Q: What does hybrid DFT (HSE06) give for w-Al₀.₆₇Sc₀.₃₃N:(Ti,C) with Ti substituting 4.17% of cations and C substituting 4.17% of anions (0 GPa, Al₃₀Sc₁₆Ti₂C₂N₄₆ quasirandom supercell, single configuration, one polar domain) (remark: the same calculation in r2SCAN+rVV10 missed its lab check)?
A: The piezo coefficient d33 is 25.8 pm/V, the piezo coefficient d31 is -9.0 pm/V, the piezo coefficient d15 is -1.8 pm/V and the d33,f (clamped film, along c) is 13.69 pm/V.

Q: What does DFT (r2SCAN) give for wurtzite Al₀.₇₅Sc₀.₂₅N with 12.5% Mg on the cation sublattice compensated by V_N on 4.17% of N sites (0 GPa, Al₃₀Sc₁₂Mg₆N₄₆ quasirandom supercell, single configuration, one polar domain) (remark: the same calculation in r2SCAN+rVV10 missed its lab check)?
A: The piezo coefficient d33 is 22.7 pm/V, the piezo coefficient d31 is -7.9 pm/V, the piezo coefficient d15 is -2.4 pm/V and the d33,f (clamped film, along c) is 13.18 pm/V.

Q: What does DFT (LDA) give for wurtzite Al₀.₇₅Sc₀.₂₅N with oxygen substituted on 12.5% of anion sites and a compensating cation-vacancy concentration of 4.17% of cation sites (0 GPa, Al₃₄Sc₁₂N₄₂O₆ quasirandom supercell, single configuration, one polar domain) (remark: the same calculation in r2SCAN+rVV10 missed its lab check)?
A: The piezo coefficient d33 is 16.8 pm/V, the piezo coefficient d31 is -6.0 pm/V, the piezo coefficient d15 is -2.7 pm/V and the d33,f (clamped film, along c) is 10.08 pm/V.

Q: What does r²SCAN+rVV10 give for polar orthorhombic (Pca21) ZrO₂ with Ge on 3.12% of the cation sites (no applied stress, random alloy modelled by one Zr₃₁GeO₆₄ SQS, single-domain, axis convention: 1 the longest axis, 3 parallel to P on the fluorite-referenced branch) (remark: not checked against measurements)?
A: The piezo coefficient d33 is -2.6 pm/V, the piezo coefficient d31 is -3.7 pm/V, the piezo coefficient d32 is -3.1 pm/V, the piezo coefficient d15 is -3.8 pm/V, the piezo coefficient d24 is 10.0 pm/V and the d33,f (clamped film, along c) is -4.60 pm/V.